Calculated properties

gallium mononitride (GaN), complex formed by substitutional zinc on the gallium site and substitutional magnesium on the gallium site, charge -1, spin 1/2, about C1 symmetry, nucleus: Mg with 4 N at 2.01 to 2.10 Å, part of the defect, 2.1 Å from the atom with the most spin
functional: PBEsol on HSE06 geometries
²⁵Mg quadrupolar coupling constant C_Q: 5.55 MHz
integrated spin magnetization in the atom's Voronoi volume: 0.010 electrons

monoclinic gallium sesquioxide, complex formed by substitutional zinc on the gallium site and substitutional magnesium on the gallium site, charge 0, spin 1, on the Ga site with 4 O at a mean 1.84 Å and the Ga site with 6 O at a mean 2.00 Å, about C1 symmetry, nucleus: Mg with 6 O at 2.01 to 2.13 Å, part of the defect, 2.07 Å from the atom with the most spin
functional: DFT-HSE06
remark: the ground state is unsure
²⁵Mg quadrupolar coupling constant C_Q: -4.43 MHz
EFG asymmetry parameter η: 0.84
integrated spin magnetization in the atom's Voronoi volume: -0.004 electrons
net s-electron spin within the atom's projector augmented-wave sphere: -0.001 electrons
p-orbital spin population in the atom's PAW sphere: -0.001 electrons

aluminium nitride (AlN), complex formed by substitutional silicon on the aluminum site and substitutional magnesium on the aluminum site, charge +1, spin 1/2, about C1 symmetry, nucleus: Mg with 4 N at 1.98 to 2.24 Å, part of the defect, 2.24 Å from the atom with the most spin
functional: r²SCAN on HSE06 geometries
²⁵Mg quadrupolar coupling constant C_Q: 19.7 MHz
integrated spin magnetization in the atom's Voronoi volume: 0.020 electrons

cubic diamond (carbon), complex formed by a monovacancy and magnesium at a substitutional site, charge -3, spin 1/2, about Ci symmetry, nucleus: Mg with 6 C at 2.05 to 2.07 Å, part of the defect, 2.06 Å from the atom with the most spin
functional: DD-PBE0 on HSE06 geometries
²⁵Mg quadrupolar coupling constant C_Q: -9.39 MHz
integrated spin magnetization in the atom's Voronoi volume: 0.027 electrons